DFT results

- Au2PdAg (space group F-43m): PET-OMat-S (machine-learned potential) formation enthalpy -0.1 eV per atom
- Te2W, nanosheet: HSE06 ionisation energy 5.0 eV
- cubic BiTi (space group Fm-3m), on the lattice of ScBi: PBEsol net magnetic moment μ 0.4 Bohr magnetons per atom
- trigonal Mg2O3Zn (space group P-3m1), +1% biaxial strain in the (0001) plane: rigid-ion Morse (force field) (remark: without LO-TO splitting) highest phonon wavenumber at q = 0 (without LO–TO splitting) 702 1/cm